DFT results

Compound	Symmetry	Method	Remark	Optical absorption edge at 1 μm⁻¹ (direct transitions only) [eV]	Computed absorption onset relative to the band gap [eV]	Optical absorption edge at 10 μm⁻¹ (direct transitions only) [eV]	Absorption coefficient at 589 nm from direct transitions [per μm]	Maximum theoretical PV efficiency for a 0.5-micrometer-thick absorber (direct absorption only) [%]
rhombohedral CsNaPb2Cl6	R3	r²SCAN shifted to the HSE06 gap + SOC	-	2.77	0.07	3.60	0.00	6.9
monoclinic C12H16CdN2O8	C2/m	r²SCAN+rVV10 shifted to the HSE06 gap	-	5.06	0.18	5.32	0.00	0.0
orthorhombic CaZnOS	Pca2_1	r²SCAN shifted to the HSE06 gap	-	3.79	0.10	4.59	0.00	0.4
orthorhombic C3HO6Tb	Pnma	r²SCAN+rVV10 shifted to the HSE06 gap	4f levels left out	5.13	0.14	6.04	0.00	0.0
SeO2	Cc	r²SCAN+rVV10 shifted to the HSE06 gap	-	4.70	0.31	4.92	0.00	0.0
Ag2Cd3(P2O7)2	P-1	r²SCAN shifted to the HSE06 gap	-	4.89	1.19	6.57	0.00	0.0
rhombohedral NaGaO2	R-3m	r²SCAN shifted to the HSE06 gap	-	5.34	0.30	5.78	0.00	0.0
CsRb2Ca2Br7	I4/mmm	r²SCAN+rVV10 shifted to the HSE06 gap	-	5.70	0.23	6.30	0.00	0.0
C8H2Ni2O6	R3m	r²SCAN+rVV10 shifted to the HSE06 gap	-	3.80	0.00	4.69	0.00	0.2
rhombohedral Rb2CdHf3O8	R3m	r²SCAN shifted to the HSE06 gap	-	5.15	0.36	5.90	0.00	0.0
monoclinic PmDyO2Se	P2_1/m	r²SCAN shifted to the HSE06 gap	4f levels left out	3.85	0.30	4.45	0.00	0.2
orthorhombic CaGa2O4	Ama2	r²SCAN shifted to the HSE06 gap	-	4.68	0.31	5.36	0.00	0.0
monoclinic CsRb2Tl3Cl6	C2/m	r²SCAN+rVV10 shifted to the HSE06 gap	-	4.78	0.43	5.28	0.00	0.0
triclinic C4H32N2O20P4Zn	P-1	r²SCAN+rVV10 shifted to the HSE06 gap	-	7.81	0.61	8.63	0.00	0.0
monoclinic C5H13ClN2O2S	P2_1/m	r²SCAN+rVV10 shifted to the HSE06 gap	-	7.00	0.12	7.70	0.00	0.0
monoclinic TlMnF4·H2O	C2/c	r²SCAN+U shifted to the HSE06 gap	-	4.57	1.04	6.55	0.00	0.4
orthorhombic LaAl2CmO6	Imm2	r²SCAN shifted to the HSE06 gap	-	5.21	0.36	5.85	0.00	0.0
Ti2O(PO4)2	P-1	r²SCAN shifted to the HSE06 gap	-	4.85	0.06	5.05	0.00	0.0
monoclinic Cs2NiAtO6	C2/m	r²SCAN+U shifted to the HSE06 gap	-	3.20	0.44	3.64	0.00	3.0
C12H12O4	C2/m	r²SCAN+rVV10 shifted to the HSE06 gap	-	6.16	0.13	6.89	0.00	0.0
C9H12O5	P-1	r²SCAN+rVV10 shifted to the HSE06 gap	-	6.30	0.10	7.11	0.00	0.0
hexagonal Gd3ZnAlS7	P6_3	r²SCAN shifted to the HSE06 gap	-	3.46	0.23	3.85	0.00	1.4
(NH4)2Mg3(SO4)3(OH)2·2H2O	Cmc21	r²SCAN+rVV10 shifted to the HSE06 gap	-	8.13	0.90	9.43	0.00	0.0
trigonal Rb3PbMg2Cl9	P-3m1	r²SCAN+rVV10 shifted to the HSE06 gap	-	5.34	0.35	5.36	0.00	0.0
rhombohedral RbBaCl3	R3c	r²SCAN+rVV10 shifted to the HSE06 gap	-	6.55	0.04	7.30	0.00	0.0
tetragonal Na2BaSnO4	I-42m	r²SCAN shifted to the HSE06 gap	-	4.23	0.03	4.75	0.00	0.0
monoclinic C4H4O2	P2_1	r²SCAN+rVV10 shifted to the HSE06 gap	-	5.32	0.38	5.49	0.00	0.0
monoclinic C12H8Cl4N2	C2/c	r²SCAN+rVV10 shifted to the HSE06 gap	-	3.79	0.09	3.88	0.00	0.3
uklonskovite (NaMg(SO4)F·2H2O)	-	r²SCAN shifted to the HSE06 gap	-	8.70	1.49	9.32	0.00	0.0
trigonal RbAg2FeV2O8	P-3	r²SCAN+U shifted to the HSE06 gap	-	3.34	0.14	3.46	0.00	2.0
tetragonal Ce4ThO10	I4/m	r²SCAN shifted to the HSE06 gap	-	3.59	0.07	3.76	0.00	0.9
C10H6N2S3	P21	r²SCAN+rVV10 shifted to the HSE06 gap	-	3.13	0.51	3.13	0.00	2.6